Simulation summary

r2SCAN+rVV10 run on dicobalt hexacarbonyl tert-butylacetylene adsorbed on W(110), with half a layer of O in threefold hollows (2×1), molecular adsorption, coverage 0.59 nm⁻² (remark: a bond of the surface opens) finished: deformation energy of the surface = 1.45 eV, deformation energy of the adsorbate = 3.47 eV, interaction energy of the deformed adsorbate and surface = -7.60 eV, nonlocal dispersion term of the adsorption energy = -1.41 eV
harmonic transition-state theory on optB88-vdW//rev-vdW-DF2 run on Al(C₂H₅)₂I* → Al(C₂H₅)I* + C₂H₅* on Al-terminated θ-CuAl₂(001) (remark: the same calculation in rev-vdW-DF2 missed its lab check on barriers) finished: log10 of the forward rate constant in s⁻¹ (200 °C) = 8.1, log10 of the forward rate constant in s⁻¹ (300 °C) = 8.8, log10 of the forward rate constant in s⁻¹ (400 °C) = 9.2, log10 of the backward rate constant in s⁻¹ (300 °C, per site at unit coverages) = 6.9, log10 of the reaction probability per collision from the gas (300 °C) = 0.0
transition-state theory on rev-vdW-DF2//r2SCAN+rVV10 run on clean ruthenium (0001) surface, reaction MoO2Cl2 → MoO2Cl2* (between the inhibitors) at a full inhibitor layer of trimethoxy(propyl)silane (bound by Si(nPr)(OMe)3 → SiC6H15O3* + ½ H2; 1.9 per nm²), 1.57 nm² periodic slab, gas held at 10 Pa (remark: not checked against measurements; from a constrained structure, not a true saddle; the adsorbed precursor is ionized, so this holds only at about one per cell; the inhibitors move aside, over an unknown barrier; the top may be a constrained point on the way into the layer; with estimated vibrations) finished: log10 of the rate constant of the reaction from the adsorbed state in s⁻¹ (400 °C) = 6.7
PBE0-D3(BJ)/SMD//B3LYP-D4 run on the aqueous cleavage of the Hf-O bond of Hf(OH)3-OAl(OH)2(H2O) (a cluster model of doped or mixed HfO2) by H3PO4, 3 further explicit waters, etchant at 1 mol/L, a path on which the metal first binds the new group (remark: this method missed its lab check; the metal has fewer neighbors than in many solids, so may react far more easily than its film; the metal may hold too few waters; ωB97M-V's barriers on metals are below measured ones; forms with a further bridge, which can be much lower, were left out) finished: Gibbs energy barrier at 25 °C (largest rise from the reactants or any minimum reached first) = 52.1 kJ/mol, log10 of the Eyring rate per bond in s⁻¹ (25 °C, 1 mol/L of etchant) = 3.7
ωB97X-D3(BJ) run on Ir(acac)(CO)₂ + SiH₂I₂ → IrI(CO)₂ + SiH₂IOC(CH₃)(CHC(CH₃)(O)) (ligand exchange, gas phase), acac: acetylacetonate finished: reaction entropy at 298 K and 1 bar = 31.6 J/(mol K), zero-point contribution to the reaction enthalpy = -0.1 kJ/mol
scalar-relativistic Hartree-Fock run on two-atom system of uncharged P and V in free space, lowest-energy electronic solution found, vs. two non-interacting atoms (remark: not checked against measurements) finished: interaction energy (1 Å apart) = 71.12 eV, interaction energy (1.1 Å apart) = 46.31 eV, interaction energy (1.2 Å apart) = 30.37 eV, interaction energy (1.3 Å apart) = 20.42 eV, interaction energy (1.4 Å apart) = 13.96 eV, interaction energy (1.5 Å apart) = 9.617 eV
DFT (r2SCAN) run on monoclinic HfO2 (P21/c), vanadium (V, which isn't a vacancy) on Hf's site, net spin 0 μB at charge +1 and 1 μB at charge 0 (remark: the host also self-traps holes; such barriers missed their lab check, and real ones can be far lower) finished: classical capture barrier from the configuration-coordinate curves (hole capture at charge 0) = 0.09 eV, Marcus capture barrier (hole capture at charge 0) = 0.05 eV
r2SCAN with HSE06 band edges run on CuAu-ordered Ga₀.₅Al₀.₅As (P4̄m2), carbon-on-gallium substitution, alloy with ordered site occupancies (remark: this method missed its lab check on levels) finished: zero phonon line (hole capture at charge 0) = 1.13 eV, relaxation energy (hole capture at charge 0) = 0.13 eV, mean phonon energy (hole capture at charge 0) = 31 meV, lower bound on the Huang Rhys factor (hole capture at charge 0) = 4.3, classical barrier to nonradiative capture (hole capture at charge 0) = 1.86 eV, emission width at 300 K (hole capture at charge 0) = 0.21 eV